Calculated properties

r²SCAN gives Zn2MnH5 (space group Imm2) a nearest neighbours (Mn–H) of 1.62 Å and a nearest neighbours (Zn–H) of 1.83 Å.